First-principles data

formula, case, theory, remark, binding energy (positive if bound) relative to 2 separate atoms of interstitial H 5.7 Å into the amorphous Si3N4 (Fermi level at mid-gap of Al0.25Ga0.75N) [eV]
complex of one nitrogen vacancy and 2 hydrogen atoms near the interface of Si3N4 on the polar surfaces of Al0.25Ga0.75N, "1.2 Å into the amorphous Si3N4 from interface 1, the metal face, (0001), of Al0.25Ga0.75N against Si3N4", DFT (r2SCAN), one site in one model; not checked against measurements, 0.70